Computed values

| formula | space group | case | method | quadrupole coupling eQVzz/h of ¹¹B [MHz] | net spin on the atom (in its Voronoi cell) [electrons] |
|---|---|---|---|---|---|
| h-BN | No. 194 | B–B complex ($\mathrm{B_{N}}$–$\mathrm{B_{N}}$), at the measured lattice, charge +1, spin 1/2, about Cs symmetry, nucleus: B with 2 N at 1.44 to 1.45 Å and 1 B at 1.79 Å, 1.79 Å from the atom with the most spin, mean of 2 alike | r2SCAN on HSE06 geometries | 3.57 | 0.004 |